Computed values

With r²SCAN+rVV10//rev-vdW-DF2, we obtain for Ni(CH₂CHCH₂)₂* + H* → Ni(CH₂CHCH₂)* + CH₃CHCH₂* on Si-terminated NiSi₂(111) with a H precoverage of 7.8 per nm² (1.15 nm² cell) (remark: the same calculation in rev-vdW-DF2 missed its lab check on clean surfaces' barriers; the layer rearranges into a higher form than its reference, and a lower one may exist; the barrier may be too low, as DFT didn't follow the whole path; DFT didn't follow the whole path) an E_a relative to separately adsorbed reactants of 0.47 eV.
With r²SCAN, we obtain for an extra Ag atom in organosilicate glass (SiCOH) with one methyl group to each Si (charge +1, Fermi level at mid-gap, mean over cells' lowest sites) (remark: not checked against measurements; the glass is a bond-switching model) an incorporation energy with respect to bulk Ag of 2.24 eV and a solution energy relative to a free Ag atom of -0.63 eV.
With r²SCAN+rVV10, we obtain for a self-standing CeO₂(111) film of 5 cationic layers derived from the bulk Fm-3m fluorite structure (with 3 HF taken up on each face per 51 Å² cell) (remark: not checked against measurements) a layer-averaged cation Bader charge (cation layer 1 from the surface, mean of top and bottom) of 2.43 e, a layer-averaged cation Bader charge (cation layer 2 from the surface, mean of top and bottom) of 2.39 e and a layer-averaged cation Bader charge (cation layer 3 from the surface, mean of top and bottom) of 2.39 e.
Calculations on Li on Ti's site in TiC in Fm-3m with RPBE on r²SCAN geometries (remark: not checked against measurements) yield a solution energy of Li relative to bulk Li and bulk Ti of 5.37 eV.
Calculations on the reaction OH(surface) + 1/2 Br2(g) → Br(surface) + 1/2 O2(g) + 1/2 H2(g) on hydroxylated, reconstructed SrO-terminated (001) surface of tetragonal SrTiO₃, with OH bridging two Sr and lattice OH, after replacing 6.6 OH per nm² by Br (1.21 nm² cell) with r²SCAN+rVV10 (remark: not checked against measurements; a rebuilt layer, which a real surface needn't reach) yield a mean ΔE_rxn from zero up to this coverage of 1.24 eV.
With r²SCAN+rVV10, we obtain for O-deficient, Tb-doped monoclinic Hf₀.₅Zr₀.₅O₂ (P21/c), 18.8% of cation sites holding Tb and 4.69% of O sites empty for charge neutrality (stress-free, one quasi-random Hf13Zr13Tb6O61 cell) an average AIM (Bader) charge of Tb of 2.20 e, an average AIM (Bader) charge of Hf of 2.72 e, an average AIM (Bader) charge of Zr of 2.66 e and an average AIM (Bader) charge of O of -1.36 e.
Calculations on the Fe–Ge complex (Fe_Ga–Ge_Ga) in monoclinic gallium sesquioxide (charge +1, spin 5/2, on the Ga site with 4 O at a mean 1.84 Å and the Ga site with 6 O at a mean 2.00 Å, about C1 symmetry, nucleus: Ge with 4 O at 1.75 to 1.77 Å, part of the defect, 3.51 Å from the atom with the most spin) with HSE06 yield a net unpaired spin inside the atomic Voronoi polyhedron of 0.003 electrons, a PAW-sphere s spin population of the atom of 0.001 electrons, a p-orbital spin population in the atom's PAW sphere of 0.001 electrons and a d-projected spin magnetization within the atom's PAW sphere of 0.001 electrons.
With transition-state theory on r²SCAN+rVV10, we obtain for the reaction O-H* + SiH3Cl → O-SiH3* + HCl (first ligand exchange) on a-SiO₂ (4.1 OH/nm²) (1.45 nm² cell) (remark: this method missed its lab check on barriers; one patch of a glass that a learned potential made) a lg(r/s⁻¹) per vacant site for reaction from the gas phase at 100 °C and 1 Torr of -5.6, a lg(r/s⁻¹) per vacant site for reaction from the gas phase at 200 °C and 1 Torr of -4.2, a lg(r/s⁻¹) per vacant site for reaction from the gas phase at 300 °C and 1 Torr of -3.3, a lg(r/s⁻¹) per vacant site for reaction from the gas phase at 400 °C and 1 Torr of -2.6, a base-10 logarithm of the forward reaction rate constant (s⁻¹) from the adsorbed complex at 100 °C of -2.0 and a base-10 logarithm of the forward reaction rate constant (s⁻¹) from the adsorbed complex at 200 °C of 0.8.
With HSE06, we obtain for a Zn substitutional on Al in sapphire (aluminum(III) oxide) (net spin 2 μB at charge +1 and 1 μB at charge 0) a configuration coordinate displacement ΔQ for the +1/0 transition of 0.99 amu^½ Å and a ΔR_max between charge states +1 and 0 of 0.08 Å.
With rev-vdW-DF2, we obtain for the reaction Ni(cyclo[CCHCHCHCH])(Cp)* → Ni(Cp)* + cyclo[CCHCHCHCH]* on Al-terminated Ni2Al3(10-11) (remark: this method missed its lab check; the barrier may be too low, as DFT didn't follow the whole path) an E_a from the adsorbed reactant of 0.31 eV.
With r²SCAN+rVV10//rev-vdW-DF2, we obtain for dissociation of adsorbed N₂H₄ into 2 adsorbed NH₂ on Ir(100) (remark: not checked against measurements) a reaction energy E_rxn, non-interacting separate adsorbates of -2.27 eV.
Calculations on Ti diffusion along the coincidence interface of Cu(111) with Ti-terminated TiN(111) (matched at 4:3 surface cells, rotated by 30°, TiN strained by -2.4% and -2.4%) with PBEsol (remark: the same calculation in r2SCAN missed its lab check; an idealized interface; may depend on the cell's width) yield an Arrhenius activation energy for diffusion along [-101], including any point-defect formation term of 1.73 eV, an Arrhenius activation energy for diffusion along [1-21], including any point-defect formation term of 1.73 eV, an activation energy difference relative to bulk diffusion, along the easiest direction of -0.25 eV and an E_a,gb(min) − E_a,bulk + ΔE_seg of -0.38 eV.
Calculations on the reaction Al-O + H2 → Al-H + H-O of one molecule with one Al-O bond in glassy LaAlO₃ (at one 1.76 Å bond picked for a low transition state, with the attacked Al bonded to 4 O, and the leaving O to 1 Al and 3 La at angles of 84°, 123° and 131° to the bond) with r²SCAN+rVV10 (remark: a learned potential made the glass) yield a calculated Γ-point band gap of the cell before the molecule is introduced of 3.95 eV and a calculated E_g (supercell, Γ, pre-reaction complex) of 3.95 eV.
Calculations on the reaction In(tfac)* + F* + Htfac(g) → In(tfac)2* + HF(g) (tfac = trifluoroacetylacetonate) at a top In atom (originally bonded to 3 O and 3 F) on surface-fluorinated bixbyite In₂O₃(111) (F coverage: 3.4 atoms/nm²) (1.78 nm² cell) with r²SCAN+rVV10 (remark: not checked against measurements; a state may be metastable) yield a reaction energy of ligand uptake of 0.42 eV.
With r²SCAN, we obtain for monoclinic Hf₀.₅Zr₀.₅O₂ of space group P21/c doped with Sc at a 3.12% cation-site fraction and H at a 1.56% anion-site fraction (stress-free, one quasi-random Zr16Hf15ScO63H cell) (remark: not checked against measurements) an energy relative to the polar orthorhombic Pca2_1 phase of -57.5 meV per formula unit.
Calculations on a free-standing wurtzite (P6_3mc) AlN(0001) slab with 7 cation layers (2×2 cell, with 3 × (OH⁻ added on the positive face and H⁺ added on the negative face), doped with 1 Lu for Al per 33 Å² cell, dopants in the outermost cation layer at the polarization's negative face) with r²SCAN+rVV10 (remark: not checked against measurements) yield a mean bond-vector displacement upon doping in cation plane 1, counted from the positive polarization face of 0.00 Å, a mean bond-vector displacement upon doping in cation plane 2, counted from the positive polarization face of 0.00 Å, a mean bond-vector displacement upon doping in cation plane 3, counted from the positive polarization face of 0.00 Å, a mean bond-vector displacement upon doping in cation plane 4, counted from the positive polarization face of 0.01 Å, a mean bond-vector displacement upon doping in cation plane 5, counted from the positive polarization face of 0.02 Å and a mean bond-vector displacement upon doping in cation plane 6, counted from the positive polarization face of 0.05 Å.
Calculations on the gas-phase protolysis Nb(CH3O)F4 + CH3OH → Nb(CH3O)2F3 + HF with ωB97M-V//ωB97X-D3(BJ) (remark: this method missed its lab check on transition metals' reaction enthalpies) yield a heat of reaction ΔH at 298 K of 15.8 kJ/mol, a reaction Gibbs energy Δ_rG at 100 °C and 1 bar of 24.5 kJ/mol, a reaction Gibbs energy Δ_rG at 200 °C and 1 bar of 27.0 kJ/mol, a reaction Gibbs energy Δ_rG at 300 °C and 1 bar of 29.3 kJ/mol and a reaction Gibbs energy Δ_rG at 400 °C and 1 bar of 31.6 kJ/mol.
Calculations on an As vacancy near the interface of HfO2 on Ga-terminated GaAs(001) (1.8 Å into the GaAs from interface 1, the upper cation-terminated (001) face of GaAs against HfO2, at a site bonded to 4 Ga) with HSE06 (remark: one site in one model) yield a total spin magnetic moment (q = -1) of 0.00 μB and a shortest Ga-Ga distance across the vacancy in charge state -1 of 2.57 Å.
Calculations on TaOFCl monolayer, NbOI₂ structure type, alternately Cl- and F-bridged, dimerized across Cl (relaxed from a polar start) with LDA (remark: not checked against measurements; it has no polar well) yield a valence band edge E_v relative to the vacuum above the top surface of -5.424 eV and an E_CBM − E_vac (top side) of -4.773 eV.
Calculations on Ni at a substitutional site in cubic diamond (carbon) (charge -2, spin 1, about C3v symmetry, nucleus: Ni with 4 C at 1.77 to 1.78 Å, part of the defect and with the most spin) with r²SCAN on HSE06 geometries (remark: not checked against measurements) yield a NQCC of ⁶¹Ni of -74.6 MHz.
With ωB97M-V/C-PCM//B3LYP-D4, we obtain for the aqueous cleavage of the Si-O bond of Si(OH)₃-OB(OH)₂ (a cluster model of borosilicate glass) by two HF (3 further explicit waters, etchant at 1 mol/L, its parts already together, an alternative to the lowest path found, associative path) (remark: this method missed its lab check) an effective activation Gibbs energy at 25 °C (maximum rise above the lowest preceding minimum, reactants included) of 71.9 kJ/mol.
Calculations on an In atom (bonded to 5 O; to 6 O without the defect; 2.88 Å from the defect) at an O vacancy (charge +2; the missing O was bonded to 3 In and 1 Ga; nearest metals Ga at 2.0 Å, In at 2.3 Å, In at 2.4 Å, In at 2.9 Å and In at 3.5 Å) in amorphous multicomponent oxide with In, Ga and Zn cations in a mole ratio of 10:1:1 with HSE06 on r²SCAN geometries (remark: such values missed their lab check, which had only other elements; a learned potential made the glass; includes a lasting rearrangement of the glass) yield a QCC C_Q for In-115 of 364 MHz.
Calculations on the Mg–vacancy complex (Mg_Hf–V_O) in ordered Hf₀.₅Zr₀.₅O₂ in Pc (an ordered alloy, in its lowest form at each charge) with HSE06 (remark: not checked against measurements) yield a charge-state transition level (0/1-) referenced to the VBM of 4.44 eV, a d(E_T − E_V)/dp, 0/-1 level of 1 meV/GPa and a pressure coefficient of the (0/-1) transition level relative to the conduction band, as depth below the CBM of 10 meV/GPa.
With r²SCAN, we obtain for an O atom (bonded to 2 In and 1 Ga; 3.53 Å from the defect) at an O vacancy (charge +2; the missing O was bonded to 1 In and 2 Ga; nearest metals Ga at 2.4 Å, In at 2.5 Å, Ga at 2.5 Å, In at 3.1 Å and Ga at 3.6 Å) in In-Ga-O in the amorphous phase (In:Ga at. ratio 1:2) (remark: such values missed their lab check; a learned potential made the glass; includes a lasting rearrangement of the glass) a ¹⁷O QCC (C_Q) of 5.40 MHz and a quadrupole asymmetry parameter η of 0.36.
Calculations on an O atom (bonded to 4 Zn; 3.55 Å from the defect) at interstitial H (charge -1; as a hydroxyl; nearest metals Zn at 2.5 Å, Ga at 2.5 Å, Zn at 2.6 Å, Ga at 2.7 Å and Zn at 2.8 Å) in amorphous In-Ga-Zn oxide (In:Ga:Zn = 1:1:2) with r²SCAN (remark: such values missed their lab check; a learned potential made the glass; metals trap two of the electrons, and in HSE06 such forms are almost never as stable as charge +1; includes a lasting rearrangement of the glass) yield a ¹⁷O QCC (C_Q) of 2.29 MHz and a quadrupole asymmetry parameter η of 0.33.
Calculations on a Si atom (bonded to 2 C and 2 Cl, and to O of the surface) of intact adsorbed SiMe2Cl2 on a-HfO₂ (6.7 OH/nm²) (coverage 0.84 per nm²) with HSE06 ΔSCF on r²SCAN+rVV10 geometries (remark: not checked against measurements; one small patch, and a learned potential made the glass; at best metastable, as a reacted form is lower; a bond of the surface opens) yield a core-level Si 2p3/2 binding-energy shift (relative to Si bonded to 2 C and 2 Cl in gaseous SiMe2Cl2) of -1.64 eV.
With LAK with a full core hole on r²SCAN geometries, we obtain for an O atom (neighbours Zn at 1.86 Å (which has 4 O), Zn at 1.89 Å (4 O), In at 2.10 Å (6 O)) in amorphous In-Ga-Zn oxide (In:Ga:Zn = 2:1:2) (defect-free, quenched sample 6, 1 eV broadening, energy scale calibrated to ZnO's measured peak) (remark: not checked against measurements; a learned potential made the glass) a peak absorption cross section at the oxygen K edge (1st peak out of 4) of 0.89 Mb, an O K-edge XAS peak cross-section (peak 2 of 4) of 0.72 Mb, a σ_abs at the 3rd of 4 O K-edge peaks of 0.54 Mb and a maximum cross-section of the 4th of 4 peaks in the O K-edge absorption spectrum of 0.51 Mb.
With r²SCAN, we obtain for dissolved Re in Pd2Si in P-62m (rich limits set by the pure elements or spontaneous vacancies, ignoring other compounds) (remark: this method missed its lab check) a Pd-rich equilibrium activation enthalpy of diffusion via V_Pd, with its most stable site as the zero of energy of 2.78 eV and an equilibrium activation energy for diffusion by the Pd vacancy mechanism, relative to its most stable site (Si-rich limit) of 1.74 eV.
Calculations on interstitial hydrogen near the interface between SiO₂ and Si(110) (4.4 Å into the amorphous SiO2 from interface 1, bonded to 1 O at charge +1, bonded to 1 Si at charge -1) with HSE06 (remark: one site in one model) yield a total spin magnetic moment (q = 0) of 1 μB, an IAO charge of the H atom, charge state 0 of 0.02 e and a maximum on-site spin moment from Hirshfeld partitioning, on H, charge state 0 of 0.80 μB.
With LDA on r²SCAN+rVV10 geometries, we obtain for a free-standing (001) film of 6 cation layers cut from polar orthorhombic (Pca21) ZrO2 (polar axis c, 1×2 cell, with 2 × (OH⁻ added on the positive face and H⁺ added on the negative face), doped with 1 Sn for Zr per 53 Å² cell, dopants in the outermost cation layer at the polarization's positive face) (remark: the same calculation in r2SCAN+rVV10 missed its lab check) a segregation energy from the film's middle (negative if favorable) of -0.513 eV per Sn.
With r²SCAN+rVV10, we obtain for the reaction N-Zr(NH2)(NMe2)2* + NH3 → N-Zr(NH2)2(NMe2)* + HNMe2 (co-reactant's ligand exchange; following N-H* + Zr(NMe2)4 → N-Zr(NMe2)3* + HNMe2 and then N-Zr(NMe2)3* + NH3 → N-Zr(NH2)(NMe2)2* + HNMe2; the grafted Zr is bonded to one NH and one NH2 of the surface) on β-phase Si₃N₄(0001) at coverages of 6.0 NH₂ nm⁻² and 6.0 NH nm⁻² (1.50 nm² cell) (remark: not checked against measurements; includes a rearrangement of the surface) a binding energy of the reactant to the surface (negative if bound) of -0.58 eV.
Calculations on the reaction Co* + 2 Cl* + THF(g) → CoCl2(THF)(g) at the added Co atom (originally bonded to 4 Cl) on CoCl₂ (10-14) with one CoCl₂ unit added (1.49 nm² cell) with r²SCAN+rVV10 (remark: not checked against measurements) yield an overall reaction energy, normalized per atom removed of 0.36 eV.